cubic SnTe, (001) surface plane, 18.9 Å film; HSE03 (remark: doubtful: the step to a band edge, which was taken from another method's bands, may not hold here); E_vac − E_CBM 3.7 eV [measured: SnTe (cubic, Fm-3m): electron affinity 4.5 eV (298 K)]
GaAlN2 [P3m1], (11-20) surface, 9.4 Å film; PBEsol; E_vac − E_CBM 3.5 eV
alpha-GeTe, (11-20) surface plane, 6.2 Å film; PBEsol; E_vac − E_CBM 4.4 eV [measured: GeTe (R3m): electron affinity 4.2 eV (2e+20 carriers per cm³, from Al-Al2O3-GeTe junction, tunnelling)]
CdCrSe2 [R3m], (11-20) surface plane, 4.2 Å film; PBEsol; E_vac − E_CBM 4.1 eV
Al2SiO5 [Cmcm], (001) surface, 9.1 Å film; PBE; E_vac − E_CBM 2.9 eV
α-cristobalite GeO2, (100) surface plane, 5.0 Å film; PBEsol; E_vac − E_CBM 4.8 eV
rhombohedral Bi2Se3 [R-3m], sheet, 1 layer; LDA; E_vac − E_CBM 5.3 eV
HfZrO4 [Cmmm], (100) surface plane, 10.4 Å film; rev-vdW-DF2; E_vac − E_CBM 4.8 eV
Si, (001) surface plane, 9.5 Å film, hydrogen-capped; HSE06; E_vac − E_CBM 3.6 eV
CdHgZnS3 [P3m1], (11-20) surface plane, 6.1 Å film; HSE06@PBE; E_vac − E_CBM 4.1 eV
rocksalt PbTe, (001) surface plane, 9.8 Å film; HSE06; E_vac − E_CBM 3.6 eV [measured: PbTe (cubic, Fm-3m): electron affinity 4.6 eV (298 K)]
InSb, slab model of the (110) surface, about 11 Å thick; PBE; E_vac − E_CBM 3.9 eV
3R-MoSSe [R3m], sheet, 2 layers; PBE (remark: doubtful); E_vac − E_CBM 3.5 eV
zincblende HgTe, (110) surface plane, 7.0 Å film; HSE06; E_vac − E_CBM 4.1 eV [measured: HgTe (F-43m): electron affinity 5.5 eV]
CaMg2Sb2 [P-3m1], (0001) surface plane, 22.7 Å film; RPBE; E_vac − E_CBM 2.7 eV
CdZnSeTe [P3m1], (11-20) surface plane, 8.7 Å film; PBE+D3(BJ); E_vac − E_CBM 3.9 eV